Simulation summary

optB88-vdW//r2SCAN+rVV10 run on clean Cu(111), reaction AlHMe2 → AlMe2* + H* (AlHMe2 = hydridodimethylaluminium) at a full inhibitor layer of butanethiol (bound by BuSH → C4H9S* + ½ H2; 6.1 per nm²), less one molecule per cell,, A = 1.48 nm² per cell (remark: not checked against measurements) finished: apparent barrier (transition state vs. separated reactants) = -1.14 eV, activation barrier relative to the adsorbed state = 0.27 eV, E(adsorbed products) − E(separated reactants) = -1.41 eV